Computed values

Calculations on the reaction CHC(CF3)O* → CC(CF3)O* + H* on Rh(100) with r²SCAN+rVV10//rev-vdW-DF2 (remark: the same calculation in rev-vdW-DF2 missed its lab check) yield an activation energy (Ea) relative to the adsorbed reactant state of 0.91 eV.